First-principles data

amorphous 2:2:1 indium-gallium-zinc oxide, O atom (bonded to 3 In; 3.27 Å from the defect) at interstitial H (charge -1; as a hydroxyl; nearest metals Zn at 2.4 Å, In at 2.7 Å, In at 2.8 Å, Ga at 2.9 Å and In at 3.1 Å) by LAK on r2SCAN geometries (remark: such values missed their lab check; a learned potential made the glass; metals trap two of the electrons, and in HSE06 such forms are almost never as stable as charge +1) => ¹⁷O C_Q 3.85 MHz
an antiparallel bilayer of HfS2 sliding from AbC AcB to AbC BaC stacking, at -2% biaxial strain, sites lettered from the bottom, anions in capitals by DFT-LDA (remark: not checked against measurements) => lattice parameter fixed to that of the isolated monolayer at the same strain 3.493 Å, change in the electrostatic potential discontinuity, top-side minus bottom-side vacuum -194.2 mV, switchable vertical polarization in 2D (half the absolute difference in areal dipole density between the two states) 0.860 pC/m, sliding barrier ΔE 10.20 meV per unit cell, interlayer slip barrier per unit interface area 0.966 meV/Å², maximum interlayer shear stress 242 MPa